Calculated properties

formula  case  theory  remark  result
SiMe3(NHSiMe3) adsorbed on bare CoSi2(111), ending in a Si-Co-Si trilayer  coverage 0.91 per nm², intact  r²SCAN+rVV10  not checked against measurements  adsorption energy (negative if bound) -0.62 eV
H2Se adsorbed on hydroxylated monoclinic ZrO2(-111) with 4.5 × 10¹⁴ bridging OH per cm²  molecular adsorbate, areal density 0.75 nm⁻²  rev-vdW-DF2//r²SCAN+rVV10  not checked against measurements; at best metastable, as a reacted form is lower in r2SCAN+rVV10  adsorption energy (negative if bound) -0.59 eV
WOF on W(110)  -  optB88-vdW//rev-vdW-DF2  the same calculation in rev-vdW-DF2 missed its lab check  adsorption energy (negative if bound) -6.30 eV; formation energy (against W(s), HF(g), H2O(g) and H2(g)) -2.51 eV
AlH3(N(CH3)3) adsorbed on Al-terminated θ-CuAl2(001) precovered with 8.2 Cl per nm²  A = 1.46 nm²  RPBE//rev-vdW-DF2  the same calculation in rev-vdW-DF2 missed its lab check on clean surfaces; the surface itself rearranges  adsorption energy (negative if bound) -0.63 eV
SiH3(NiPr2) on the bare iridium (111) surface  molecular adsorbate, areal density 0.98 nm⁻²  r²SCAN+rVV10  this method missed its lab check; at best metastable, as a reacted form is lower in r2SCAN+rVV10  adsorption energy (negative if bound) -0.94 eV
Hf(NMe2)4 adsorbed on fluorinated β-Ga2O3(010), with 2.9 terminal F and 8.7 bridging F per nm²  molecular adsorbate, areal density 0.73 nm⁻²  HSE06-D3//r²SCAN+rVV10  not checked against measurements; the surface is metastable, as it has a lower form; a bond of the surface opens  adsorption energy (negative if bound) -3.79 eV
SiH3CH2CHCH2 adsorbate on Ni-terminated δ-Ni2Si(100) (lattice axes b < a < c)  -  RPBE//rev-vdW-DF2  the same calculation in rev-vdW-DF2 missed its lab check  adsorption energy (negative if bound) -1.63 eV; formation energy (against CH4(g), SiH4(g) and H2(g)) 1.74 eV
ZnEt2 adsorbed on bare hexagonal La2O3(0001)  coverage 0.83 per nm², intact  RPBE-D3//r²SCAN+rVV10  not checked against measurements  adsorption energy (negative if bound) -0.73 eV
S* on a-HfO2, OH density 6.7 nm⁻²  0.84/nm² coverage  HSE06-D3//r²SCAN+rVV10  not checked against measurements; one small patch, and a learned potential made the glass; a bond of the surface opens  adsorption energy (negative if bound) -2.22 eV
N2O adsorbed on fluorinated bixbyite In2O3(111), with 10.1 F per nm²  coverage 0.56 per nm², intact  r²SCAN+rVV10  not checked against measurements; one of several forms of this termination  adsorption energy (negative if bound) -0.55 eV
O3 on Ge(100)-(2×1) with each dimer atom capped by a single Cl  molecular adsorbate, areal density 0.78 nm⁻²  r²SCAN+rVV10  not checked against measurements; distant slab atoms move, so it may depend on the cell's size; at best metastable, as a reacted form is lower in r2SCAN+rVV10; a bond of the surface opens  adsorption energy (negative if bound) -1.53 eV
H2 on the (0001) surface of ruthenium precovered with 6.9 chlorine atoms per nm²  A = 1.02 nm²  RPBE//rev-vdW-DF2  the same calculation in rev-vdW-DF2 missed its lab check on clean surfaces  adsorption energy (negative if bound) 0.02 eV
SiBr4 adsorbed on Si-terminated C49-TiSi2(021) (axes a < c < b)  -  rev-vdW-DF2  this method missed its lab check  adsorption energy (negative if bound) -0.45 eV; formation energy (against HBr(g), SiH4(g) and H2(g)) -3.44 eV
MoOBr3 on Si-terminated hexagonal MoSi2(10-11)  -  RPBE//rev-vdW-DF2  the same calculation in rev-vdW-DF2 missed its lab check; the surface itself rearranges; some starts fell apart, so it may be short-lived  adsorption energy (negative if bound) -1.48 eV; formation energy (against Mo(s), HBr(g), H2O(g) and H2(g)) -2.40 eV
GaMe3 adsorbed on a free monolayer of WS2  molecular adsorbate, areal density 0.72 nm⁻²  ωB97M-V//r²SCAN+rVV10  not checked against measurements  adsorption energy (negative if bound) -0.57 eV
HF adsorbed on GaN(0001), with three Cl for every four top Ga atoms  coverage 0.95 per nm², intact  r²SCAN+rVV10 in VASP  not checked against measurements; distant slab atoms move, so it may depend on the cell's size; the slab has an unscreened polarization field  adsorption energy (negative if bound) -0.52 eV
Mo(N(CH3)2)4 adsorbed on Mo(110) precovered with 24.0 B per nm²  A = 1.75 nm²  RPBE//rev-vdW-DF2  the same calculation in rev-vdW-DF2 missed its lab check on clean surfaces; the search may have missed a lower arrangement of the layer  adsorption energy (negative if bound) -0.98 eV
hexafluoroacetylacetone (enol) adsorbed on Si(100)-(2×1), with one H on each dimer atom  coverage 0.85 per nm², intact  RPBE-D3//r²SCAN+rVV10  not checked against measurements; at best metastable, as a reacted form is lower in r2SCAN+rVV10  adsorption energy (negative if bound) -0.26 eV
pyridine adsorbed on fluorinated anatase TiO2(101), with 5.2 terminal F and 5.2 bridging F per nm²  molecular adsorbate, areal density 0.86 nm⁻²  rev-vdW-DF2//r²SCAN+rVV10  not checked against measurements  adsorption energy (negative if bound) -0.69 eV
adsorbed OH on alpha-cristobalite SiO2(101), 4.9 single SiOH/nm²  molecular adsorbate, areal density 0.61 nm⁻²  r²SCAN+rVV10  this method missed its lab check  adsorption energy (negative if bound) -0.58 eV
CoCp(CO)2 adsorbed on a free monolayer of MoS2  molecular adsorbate, areal density 0.72 nm⁻²  HSE06-D3//r²SCAN+rVV10  not checked against measurements  adsorption energy (negative if bound) -0.72 eV
Me2NSiH3 on a clean Cu(100) surface  molecular adsorbate, areal density 0.99 nm⁻²  rev-vdW-DF2  the same calculation in r2SCAN+rVV10 missed its lab check  adsorption energy (negative if bound) -1.01 eV
GaCl3 adsorbed on hydroxylated wurtzite ZnO(0001), with 5.6 bridging OH per nm²  coverage 0.92 per nm², intact  r²SCAN+rVV10  not checked against measurements; partly dissociated, with a bond stretched by over 18%; the slab has an unscreened polarization field; counts from the monomer, though the vapour can be largely dimers; at best metastable, as a reacted form is lower in r2SCAN+rVV10; a bond of the surface opens  adsorption energy (negative if bound) -3.21 eV
Si2H6 adsorbate on Mo3Si(110), Si-terminated  -  rev-vdW-DF2  this method missed its lab check; an adsorbate has partly split  adsorption energy (negative if bound) -1.72 eV; formation energy (against SiH4(g) and H2(g)) -1.61 eV